Crystal	Symmetry	System	Theory	Remark	Result
orthorhombic SrPbSiGeO6	Pmmm	(001) in-plane biaxial strain of +1.5%	DFT-PBEsol	-	E(ε) − E(0) 6.308 meV atom⁻¹; half-trace of the in-plane stress tensor (compression negative) 6.345 GPa
orthorhombic ordered Cd0.75Hg0.25S0.5Se0.5	Pmm2	under biaxial strain of +1.5% in the (100) plane, other dimensions fixed	PBE+D3(BJ)	-	E(ε) − E(0) 4.511 meV atom⁻¹; half-trace of the in-plane stress tensor (compression negative) 1.697 GPa
orthorhombic ordered Cd0.2Hg0.4Zn0.4S	Imm2	(010) in-plane biaxial strain of -0.75%	PET-MAD-S 1.6 (machine-learned potential)	-	E(ε) − E(0) 0.747 meV atom⁻¹; half-trace of the in-plane stress tensor (compression negative) -0.696 GPa
rhombohedral CuNbO3	R-3c	uniaxial [1-100] strain of -3.6%	PET-OMat-S (machine-learned potential)	-	E(ε) − E(0) 7.438 meV atom⁻¹; applied uniaxial stress (σ > 0 for tension) -5.332 GPa
hexagonal MoSSe	P63mc	under biaxial strain of +2.25% in the (0001) plane, other dimensions fixed	DFT (LDA)	-	E(ε) − E(0) 14.28 meV atom⁻¹; half-trace of the in-plane stress tensor (compression negative) 5.593 GPa
tetragonal RuCoSi2	P4/mmm	under biaxial strain of +3% in the (001) plane, other dimensions fixed	SevenNet-l3i5 (machine-learned potential)	-	E(ε) − E(0) 31.62 meV atom⁻¹; half-trace of the in-plane stress tensor (compression negative) 13.63 GPa
cubic ordered ZnTe0.75S0.25	P-43m	(001) in-plane biaxial strain of -1.6%	Stillinger-Weber (force field)	-	E(ε) − E(0) 4.231 meV atom⁻¹; half-trace of the in-plane stress tensor (compression negative) -1.690 GPa
willemite-II Si3N4	-	under biaxial strain of -1.5% in the (111) plane, other dimensions fixed	SevenNet-0 (machine-learned potential)	-	E(ε) − E(0) 9.126 meV atom⁻¹; half-trace of the in-plane stress tensor (compression negative) -10.29 GPa
orthorhombic B4N3P	Pmm2	uniaxial [010] strain of +2.4%	PET-MAD-S 1.6 (machine-learned potential)	-	E(ε) − E(0) 7.483 meV atom⁻¹; applied uniaxial stress (σ > 0 for tension) 13.49 GPa
Bi5SbSeTe8	-	freestanding sheet, under an in-plane biaxial strain of +1%	PET-MAD-S 1.6 (machine-learned potential)	-	E(ε) − E(0) 1.265 meV atom⁻¹; average in-plane stress (tensile positive) 0.612 N/m
tetragonal HgZnSnS4	I-4	uniaxial [110] strain of -1.5%	DFT-PBEsol	-	E(ε) − E(0) 0.767 meV atom⁻¹; applied uniaxial stress (σ > 0 for tension) -0.628 GPa
H-phase Ti2AlN	-	(0001) in-plane biaxial strain of -3%	PET-MAD-S 1.6 (machine-learned potential)	-	E(ε) − E(0) 20.17 meV atom⁻¹; half-trace of the in-plane stress tensor (compression negative) -8.895 GPa
WSSe	-	freestanding sheet, under an in-plane biaxial strain of +2%	RPBE	-	E(ε) − E(0) 11.18 meV atom⁻¹; average in-plane stress (tensile positive) 2.772 N/m
W4SSe7	P3m1	-2.4% biaxial strain in the (0001) plane	PBE+D3(BJ)	-	E(ε) − E(0) 18.14 meV atom⁻¹; half-trace of the in-plane stress tensor (compression negative) -6.383 GPa
trigonal ordered In0.5Ga0.5Sb	P3m1	(0001) in-plane biaxial strain of +2%	DFT-PBEsol	-	E(ε) − E(0) 7.240 meV atom⁻¹; half-trace of the in-plane stress tensor (compression negative) 1.786 GPa
zincblende Sn0.5Ge0.5	-	uniaxial [111] strain of +0.5%	CHGNet 0.3.0 (machine-learned potential)	-	E(ε) − E(0) -0.010 meV atom⁻¹; applied uniaxial stress (σ > 0 for tension) -0.005 GPa
orthorhombic Ta2Nb3C2N3	Amm2	under biaxial strain of +3.6% in the (001) plane, other dimensions fixed	MACE-MPA-0 (machine-learned potential)	-	E(ε) − E(0) 66.15 meV atom⁻¹; half-trace of the in-plane stress tensor (compression negative) 23.91 GPa
orthorhombic ordered Ba0.5Ca0.5TiO3	Amm2	(001) in-plane biaxial strain of -1.5%	DFT-r2SCAN	-	E(ε) − E(0) 7.037 meV atom⁻¹; half-trace of the in-plane stress tensor (compression negative) -5.926 GPa
tetragonal Ba2TiSnO6	P4mm	(001) in-plane biaxial strain of -1%	rigid-ion Morse (force field)	doubtful	E(ε) − E(0) 2.271 meV atom⁻¹; half-trace of the in-plane stress tensor (compression negative) -2.757 GPa
rhombohedral Zr2Ni8AgGa	R3m	(0001) in-plane biaxial strain of -3%	SevenNet-l3i5 (machine-learned potential)	-	E(ε) − E(0) 22.87 meV atom⁻¹; half-trace of the in-plane stress tensor (compression negative) -9.674 GPa
rutile TiO2	P42/mnm	under biaxial strain of +1.5% in the (100) plane, other dimensions fixed	DFT-PBE	-	E(ε) − E(0) 7.473 meV atom⁻¹; half-trace of the in-plane stress tensor (compression negative) 7.271 GPa
orthorhombic Cu6AlGe	Pmm2	(100) in-plane biaxial strain of -1%	SevenNet-l3i5 (machine-learned potential)	-	E(ε) − E(0) 1.297 meV atom⁻¹; half-trace of the in-plane stress tensor (compression negative) -1.685 GPa
Ta2W3	Fmmm	+2.4% biaxial strain in the (010) plane, other dimensions held	EAM (force field)	-	E(ε) − E(0) 32.65 meV atom⁻¹; half-trace of the in-plane stress tensor (compression negative) 12.35 GPa
trigonal Ge5Si7	P3m1	(10-10) in-plane biaxial strain of -0.5%	PET-OMat-S (machine-learned potential)	-	E(ε) − E(0) 0.610 meV atom⁻¹; half-trace of the in-plane stress tensor (compression negative) -0.880 GPa
orthorhombic La3NbO7	Cmcm	+2.4% strain along [100], no Poisson relaxation	PET-MAD-S 1.6 (machine-learned potential)	-	E(ε) − E(0) 6.253 meV atom⁻¹; applied uniaxial stress (σ > 0 for tension) 5.574 GPa
tetragonal Ba3ZrSn2O9	P4/mmm	uniaxial [001] strain of +1%	rigid-ion Morse (force field)	-	E(ε) − E(0) 1.088 meV atom⁻¹; applied uniaxial stress (σ > 0 for tension) 2.410 GPa
tetragonal RuNiAl2	P4mm	uniaxial [001] strain of +1%	SevenNet-l3i5 (machine-learned potential)	-	E(ε) − E(0) 0.607 meV atom⁻¹; applied uniaxial stress (σ > 0 for tension) 1.481 GPa
AgHgAsS3	Cc	+1.6% biaxial strain in the (010) plane	SevenNet-0 (machine-learned potential)	-	E(ε) − E(0) 1.194 meV atom⁻¹; half-trace of the in-plane stress tensor (compression negative) 0.495 GPa
tetragonal AlAsO4	I-4	(001) in-plane biaxial strain of -1.6%	MACE-MPA-0+D3(BJ) (machine-learned potential)	-	E(ε) − E(0) 0.714 meV atom⁻¹; half-trace of the in-plane stress tensor (compression negative) -0.424 GPa
trigonal ordered MoSe1.5Te0.5	P3m1	(0001) in-plane biaxial strain of -0.75%	MACE-MPA-0+D3(BJ) (machine-learned potential)	-	E(ε) − E(0) 1.211 meV atom⁻¹; half-trace of the in-plane stress tensor (compression negative) -1.232 GPa
monoclinic Mg3Al4	C2/m	(001) in-plane biaxial strain of +1%	DFT-r2SCAN	doubtful: it includes the strain energy of another functional's geometry	E(ε) − E(0) -0.961 meV atom⁻¹
cubic Ba2AgSb	Fm-3m	+1.12% shear, axes [110] and [001]	PET-OMat-S (machine-learned potential)	-	E(ε) − E(0) 0.191 meV atom⁻¹; shear stress component 0.155 GPa